Calculated properties

Calculations on Na2TaNbO6 (R-3) with TPSS (remark: doubtful: it includes the strain energy of another functional's geometry) yield a formation enthalpy of -2.52 eV per atom.